Calculated properties

When the (100) surface of NaO2Cl (C2/c) (14.5 Å film) is calculated with HSE12, the computed Eg^dir is 5.113 eV. We ran HISS+SOC on the (0 1 0) surface of Sc5YS6 (C2/m) (11.0 Å thick film) (remark: doubtful) and found that its N(E) within ~0.2 eV of EF is 0.328 states/eV per atom. When the (0 0 1) surface of AgCeSi2 (Cmcm) (4.1 Å thick film) is calculated with PBEsol, the E_surf is 1.37 J/m^2. When the (1 1 0) surface of InIr4Sc5 (P4/mmm) (6.6 Å thick film) is calculated with vdW-DF2 (remark: doubtful: it includes the strain energy of another functional's geometry), the E_surf is 1.26 J/m^2. When the (11-20) surface of NiF3 (nickel trifluoride) (R-3) (12.0 Å thick film) is calculated with HISS, the largest local spin magnetic moment μ_spin is 0.966 Bohr magnetons. When the (0 0 1) surface of Mo5WNb6 (Immm) (13.6 Å thick film) is calculated with PBEsol, the work function φ is 4.59 eV. When the (1 0 0) surface of NbVO4 (Cmm2) (9.9 Å thick film) is calculated with PET-OMat-S (machine-learned potential), the E_surf is 1.21 J/m^2. When an Ag-for-Hg substitution (Ag_Hg) in AlHgSCl (P3m1) (on 1 of 9 sublattice sites) is calculated with r2SCAN+D3(BJ)-ATM, the computed largest energy gap near the Fermi level is 0.813 eV and the computed HOMO-LUMO gap is 0.000 eV. When K2RbFrCl4 (P2/m) is calculated with LAK, the computed band gap Eg is 5.08 eV. We ran r2SCAN+SOC on a Te-for-P substitution (Te_P) in Ir8BaP4 (P-1) (on 1 of 8 sublattice sites) and found that its N(E) within ~0.4 eV of EF is 0.417 states/eV per atom. When a vanadium-for-Zr substitution in TiZrTe4 (P2/m) (on 1 of 4 sublattice sites) is calculated with PBEsol+SOC, the N(E) within ~0.4 eV of EF is 0.509 states/eV per atom, the net magnetic moment of the simulation cell (spin only) is 2.111 Bohr magnetons, the largest local spin magnetic moment μ_spin is 1.670 Bohr magnetons and the maximum on-site orbital magnetic moment (absolute value) is 0.014 Bohr magnetons. We ran AM05 on the (1 0 0) surface of AuPtLaSi2 (P4/nmm) (6.5 Å thick film) and found that its work function φ is 3.79 eV.